Formula & Space group & System & Method & Remark & Result \\
\hline
La₃ZrSb₅ & P6₃/mcm, no. 193 & relaxed using the r2SCAN functional & LAK & without dispersion, so weakly bound layers or chains may lie too far apart & product of bulk resistivity and electron mean free path for current along a, with constant mean free path 57.7 ×10⁻¹⁶ Ω m²; c-axis ρ₀λ figure of merit in the constant-mean-free-path approximation 19.0 ×10⁻¹⁶ Ω m²; ρ·λ (constant-MFP model, with ρ taken as 3/Tr σ) 34.4 ×10⁻¹⁶ Ω m² \\
ZrSi₂ (zirconium disilicide) & Cmcm, no. 63 & structure optimized with r2SCAN, axes chosen so that b > a > c & LAK & - & product of bulk resistivity and electron mean free path for current along a, with constant mean free path 22.1 ×10⁻¹⁶ Ω m²; ρλ along the b axis at constant λ 42.4 ×10⁻¹⁶ Ω m²; c-axis ρ₀λ figure of merit in the constant-mean-free-path approximation 18.2 ×10⁻¹⁶ Ω m²; ρ·λ (constant-MFP model, with ρ taken as 3/Tr σ) 24.2 ×10⁻¹⁶ Ω m² \\
ε-HfH2 & I4/mmm & r2SCAN structure & r2SCAN with spin–orbit coupling & - & product of bulk resistivity and electron mean free path for current along a, with constant mean free path 23.2 ×10⁻¹⁶ Ω m²; c-axis ρ₀λ figure of merit in the constant-mean-free-path approximation 21.4 ×10⁻¹⁶ Ω m²; ρ·λ (constant-MFP model, with ρ taken as 3/Tr σ) 22.6 ×10⁻¹⁶ Ω m² \\
Ni3Sb & Pmmn & with the a axis shorter than b & DFT (PBEsol) & not checked against measurements & product of bulk resistivity and electron mean free path for current along a, with constant mean free path 6.80 ×10⁻¹⁶ Ω m²; ρλ along the b axis at constant λ 11.8 ×10⁻¹⁶ Ω m²; c-axis ρ₀λ figure of merit in the constant-mean-free-path approximation 8.87 ×10⁻¹⁶ Ω m²; ρλ averaged over directions at constant λ 8.70 ×10⁻¹⁶ Ω m² \\
MoRhP & Pnma, no. 62 & r2SCAN-relaxed structure, b < a < c & HSE06 hybrid DFT & - & product of bulk resistivity and electron mean free path for current along a, with constant mean free path 44.6 ×10⁻¹⁶ Ω m²; ρλ along the b axis at constant λ 27.8 ×10⁻¹⁶ Ω m²; c-axis ρ₀λ figure of merit in the constant-mean-free-path approximation 76.7 ×10⁻¹⁶ Ω m²; ρ·λ (constant-MFP model, with ρ taken as 3/Tr σ) 42.0 ×10⁻¹⁶ Ω m² \\
L12 ZrPt₃ & Pm3̄m, no. 221 & relaxed using the r2SCAN functional & DFT (PBEsol) & - & ρλ at constant λ 61.1 ×10⁻¹⁶ Ω m² \\
AgMo6S8 & R-3 & r2SCAN structure & r2SCAN meta-GGA & - & product of bulk resistivity and electron mean free path for current along a, with constant mean free path 37.7 ×10⁻¹⁶ Ω m²; c-axis ρ₀λ figure of merit in the constant-mean-free-path approximation 28.3 ×10⁻¹⁶ Ω m²; ρ·λ (constant-MFP model, with ρ taken as 3/Tr σ) 34.0 ×10⁻¹⁶ Ω m² \\
γ-ZrNiH₃ & - & geometry optimized at the r²SCAN level, axis convention a < c < b & r2SCAN meta-GGA & - & product of bulk resistivity and electron mean free path for current along a, with constant mean free path 11.9 ×10⁻¹⁶ Ω m²; ρλ along the b axis at constant λ 18.1 ×10⁻¹⁶ Ω m²; c-axis ρ₀λ figure of merit in the constant-mean-free-path approximation 14.3 ×10⁻¹⁶ Ω m²; ρ·λ (constant-MFP model, with ρ taken as 3/Tr σ) 14.4 ×10⁻¹⁶ Ω m² \\
CaAg & Cmcm, no. 63 & - & r2SCAN with spin–orbit coupling & not checked against measurements & product of bulk resistivity and electron mean free path for current along a, with constant mean free path 17.8 ×10⁻¹⁶ Ω m²; ρλ along the b axis at constant λ 15.5 ×10⁻¹⁶ Ω m²; c-axis ρ₀λ figure of merit in the constant-mean-free-path approximation 10.2 ×10⁻¹⁶ Ω m²; ρλ averaged over directions at constant λ 13.7 ×10⁻¹⁶ Ω m² \\
Pt₂In₃ & P3̄m1, no. 164 & relaxed using the r2SCAN functional & r2SCAN meta-GGA & - & product of bulk resistivity and electron mean free path for current along a, with constant mean free path 15.7 ×10⁻¹⁶ Ω m²; c-axis ρ₀λ figure of merit in the constant-mean-free-path approximation 28.6 ×10⁻¹⁶ Ω m²; ρ·λ (constant-MFP model, with ρ taken as 3/Tr σ) 18.5 ×10⁻¹⁶ Ω m² \\
YAlSi & Cmcm, no. 63 & geometry optimized at the r²SCAN level, axis convention a < c < b & r2SCAN with spin–orbit coupling & - & product of bulk resistivity and electron mean free path for current along a, with constant mean free path 13.3 ×10⁻¹⁶ Ω m²; ρλ along the b axis at constant λ 34.4 ×10⁻¹⁶ Ω m²; c-axis ρ₀λ figure of merit in the constant-mean-free-path approximation 20.4 ×10⁻¹⁶ Ω m²; ρ·λ (constant-MFP model, with ρ taken as 3/Tr σ) 19.5 ×10⁻¹⁶ Ω m² \\
LuPt₂Si₂ & I4/mmm, no. 139 & - & r2SCAN meta-GGA & not checked against measurements; the lattice has imaginary phonons at 295 K in one or more functionals & product of bulk resistivity and electron mean free path for current along a, with constant mean free path 12.7 ×10⁻¹⁶ Ω m²; c-axis ρ₀λ figure of merit in the constant-mean-free-path approximation 9.21 ×10⁻¹⁶ Ω m²; ρλ averaged over directions at constant λ 11.2 ×10⁻¹⁶ Ω m² \\
Ru₂P (diruthenium phosphide) & Pnma, no. 62 & r2SCAN-relaxed structure, b < a < c & DFT (PBEsol) & - & product of bulk resistivity and electron mean free path for current along a, with constant mean free path 16.6 ×10⁻¹⁶ Ω m²; ρλ along the b axis at constant λ 19.9 ×10⁻¹⁶ Ω m²; c-axis ρ₀λ figure of merit in the constant-mean-free-path approximation 21.8 ×10⁻¹⁶ Ω m²; ρ·λ (constant-MFP model, with ρ taken as 3/Tr σ) 19.2 ×10⁻¹⁶ Ω m² \\
La₂Cu₂In & P4/mbm, no. 127 & relaxed using the r2SCAN functional & HSE06 hybrid DFT & - & product of bulk resistivity and electron mean free path for current along a, with constant mean free path 23.3 ×10⁻¹⁶ Ω m²; c-axis ρ₀λ figure of merit in the constant-mean-free-path approximation 14.4 ×10⁻¹⁶ Ω m²; ρ·λ (constant-MFP model, with ρ taken as 3/Tr σ) 19.3 ×10⁻¹⁶ Ω m² \\
NaTl-type LiZn & Fd3̄m, no. 227 & relaxed using the r2SCAN functional & LAK & - & ρλ at constant λ 8.41 ×10⁻¹⁶ Ω m² \\
LuB₂C & Pbam, no. 55 & structure optimized with r2SCAN, axes chosen so that b > a > c & DFT (PBEsol) & - & product of bulk resistivity and electron mean free path for current along a, with constant mean free path 17.8 ×10⁻¹⁶ Ω m²; ρλ along the b axis at constant λ 30.7 ×10⁻¹⁶ Ω m²; c-axis ρ₀λ figure of merit in the constant-mean-free-path approximation 13.2 ×10⁻¹⁶ Ω m²; ρ·λ (constant-MFP model, with ρ taken as 3/Tr σ) 18.2 ×10⁻¹⁶ Ω m² \\
ScCd3 & P63/mmc & r2SCAN structure & r2SCAN with spin–orbit coupling & - & product of bulk resistivity and electron mean free path for current along a, with constant mean free path 15.2 ×10⁻¹⁶ Ω m²; c-axis ρ₀λ figure of merit in the constant-mean-free-path approximation 13.2 ×10⁻¹⁶ Ω m²; ρ·λ (constant-MFP model, with ρ taken as 3/Tr σ) 14.5 ×10⁻¹⁶ Ω m² \\
Pd₅ZnSe & P4/mmm, no. 123 & relaxed using the r2SCAN functional & HSE06 hybrid DFT & - & product of bulk resistivity and electron mean free path for current along a, with constant mean free path 37.2 ×10⁻¹⁶ Ω m²; c-axis ρ₀λ figure of merit in the constant-mean-free-path approximation 23.5 ×10⁻¹⁶ Ω m²; ρ·λ (constant-MFP model, with ρ taken as 3/Tr σ) 31.2 ×10⁻¹⁶ Ω m² \\
Y3Pt2Ga9 & Immm & r2SCAN structure, axes a < b < c & HSE06 hybrid DFT & - & product of bulk resistivity and electron mean free path for current along a, with constant mean free path 15.9 ×10⁻¹⁶ Ω m²; ρλ along the b axis at constant λ 17.7 ×10⁻¹⁶ Ω m²; c-axis ρ₀λ figure of merit in the constant-mean-free-path approximation 36.6 ×10⁻¹⁶ Ω m²; ρ·λ (constant-MFP model, with ρ taken as 3/Tr σ) 20.5 ×10⁻¹⁶ Ω m² \\
YRhSi & Pnma, no. 62 & r2SCAN-relaxed structure, b < a < c & HSE06 hybrid DFT & - & product of bulk resistivity and electron mean free path for current along a, with constant mean free path 34.0 ×10⁻¹⁶ Ω m²; ρλ along the b axis at constant λ 17.0 ×10⁻¹⁶ Ω m²; c-axis ρ₀λ figure of merit in the constant-mean-free-path approximation 30.5 ×10⁻¹⁶ Ω m²; ρ·λ (constant-MFP model, with ρ taken as 3/Tr σ) 24.8 ×10⁻¹⁶ Ω m² \\
CaGaGe & P6₃/mmc, no. 194 & relaxed using the r2SCAN functional & HSE06 hybrid DFT & - & product of bulk resistivity and electron mean free path for current along a, with constant mean free path 70.0 ×10⁻¹⁶ Ω m²; c-axis ρ₀λ figure of merit in the constant-mean-free-path approximation 29.6 ×10⁻¹⁶ Ω m²; ρ·λ (constant-MFP model, with ρ taken as 3/Tr σ) 48.1 ×10⁻¹⁶ Ω m² \\
CaPdSn2 & Cmcm & r2SCAN structure, axes a < c < b & r2SCAN with spin–orbit coupling & - & product of bulk resistivity and electron mean free path for current along a, with constant mean free path 20.6 ×10⁻¹⁶ Ω m²; ρλ along the b axis at constant λ 19.5 ×10⁻¹⁶ Ω m²; c-axis ρ₀λ figure of merit in the constant-mean-free-path approximation 15.6 ×10⁻¹⁶ Ω m²; ρ·λ (constant-MFP model, with ρ taken as 3/Tr σ) 18.3 ×10⁻¹⁶ Ω m² \\
LaPdSn₂ & Cmcm, no. 63 & geometry optimized at the r²SCAN level, axis convention a < c < b & r2SCAN meta-GGA & - & product of bulk resistivity and electron mean free path for current along a, with constant mean free path 16.8 ×10⁻¹⁶ Ω m²; ρλ along the b axis at constant λ 32.3 ×10⁻¹⁶ Ω m²; c-axis ρ₀λ figure of merit in the constant-mean-free-path approximation 15.3 ×10⁻¹⁶ Ω m²; ρ·λ (constant-MFP model, with ρ taken as 3/Tr σ) 19.2 ×10⁻¹⁶ Ω m² \\
CdMo6Se8 & R-3 & r2SCAN structure & DFT (PBEsol) & - & product of bulk resistivity and electron mean free path for current along a, with constant mean free path 42.6 ×10⁻¹⁶ Ω m²; c-axis ρ₀λ figure of merit in the constant-mean-free-path approximation 39.4 ×10⁻¹⁶ Ω m²; ρ·λ (constant-MFP model, with ρ taken as 3/Tr σ) 41.5 ×10⁻¹⁶ Ω m² \\
Li₃Pd & Fm3̄m, no. 225 & relaxed using the r2SCAN functional & r2SCAN meta-GGA & - & ρλ at constant λ 13.1 ×10⁻¹⁶ Ω m² \\
La₂Ni₂In & Pbam, no. 55 & structure optimized with r2SCAN, axes chosen so that b > a > c & DFT (PBEsol) & - & product of bulk resistivity and electron mean free path for current along a, with constant mean free path 31.9 ×10⁻¹⁶ Ω m²; ρλ along the b axis at constant λ 23.2 ×10⁻¹⁶ Ω m²; c-axis ρ₀λ figure of merit in the constant-mean-free-path approximation 14.6 ×10⁻¹⁶ Ω m²; ρ·λ (constant-MFP model, with ρ taken as 3/Tr σ) 21.0 ×10⁻¹⁶ Ω m² \\
Li₂Sr₃ & P4₂/mnm, no. 136 & relaxed using the r2SCAN functional & LAK & the structure isn't fully relaxed & product of bulk resistivity and electron mean free path for current along a, with constant mean free path 35.4 ×10⁻¹⁶ Ω m²; c-axis ρ₀λ figure of merit in the constant-mean-free-path approximation 30.9 ×10⁻¹⁶ Ω m²; ρ·λ (constant-MFP model, with ρ taken as 3/Tr σ) 33.8 ×10⁻¹⁶ Ω m² \\
Lu₅Ir₃ & P6₃/mcm, no. 193 & relaxed using the r2SCAN functional & HSE06 hybrid DFT & - & product of bulk resistivity and electron mean free path for current along a, with constant mean free path 27.4 ×10⁻¹⁶ Ω m²; c-axis ρ₀λ figure of merit in the constant-mean-free-path approximation 29.4 ×10⁻¹⁶ Ω m²; ρ·λ (constant-MFP model, with ρ taken as 3/Tr σ) 28.1 ×10⁻¹⁶ Ω m² \\
La4Rh3 & I-43d & r2SCAN structure & r2SCAN with spin–orbit coupling & - & ρλ at constant λ 26.0 ×10⁻¹⁶ Ω m² \\
LiZrSe₂ & P3̄m1, no. 164 & relaxed using the r2SCAN functional & HSE06 hybrid DFT & the lattice has imaginary phonons at 295 K in one or more functionals & product of bulk resistivity and electron mean free path for current along a, with constant mean free path 12.7 ×10⁻¹⁶ Ω m²; c-axis ρ₀λ figure of merit in the constant-mean-free-path approximation 111 ×10⁻¹⁶ Ω m²; ρ·λ (constant-MFP model, with ρ taken as 3/Tr σ) 18.0 ×10⁻¹⁶ Ω m² \\
PdAl2 & Fm-3m & - & LAK & not checked against measurements & ρλ at constant λ 7.85 ×10⁻¹⁶ Ω m² \\
BaGe & Cmcm & r2SCAN structure, axes c < a < b & HSE06 hybrid DFT & - & product of bulk resistivity and electron mean free path for current along a, with constant mean free path 79.9 ×10⁻¹⁶ Ω m²; ρλ along the b axis at constant λ 260 ×10⁻¹⁶ Ω m²; c-axis ρ₀λ figure of merit in the constant-mean-free-path approximation 48.3 ×10⁻¹⁶ Ω m²; ρ·λ (constant-MFP model, with ρ taken as 3/Tr σ) 81.0 ×10⁻¹⁶ Ω m² \\